First-principles data

[r2SCAN] MgVNi6 (P4/mmm): interband contribution to ε2 at 3 eV = 14, interband contribution to ε2 at 5 eV = 5.4